crystal & case & method & remark & saddle-point energy measured from the neutral passivated site and a gas-phase HCl molecule at infinite separation [eV] \\
\hline
AsGaIn≡As• centre near the interface of Al2O3 on As-terminated In0.5Ga0.5As(001) & 1.3 Å into the In0.5Ga0.5As from interface 1, the upper As-terminated (001) face of In0.5Ga0.5As against Al2O3, total charge 0, reaction: among the atoms of As-H + HCl, a step that breaks As-H and As-H and forms H-H & HSE06 hybrid DFT & one path at one site in one model; a more direct path may be much lower; not checked against measurements & 1.20 \\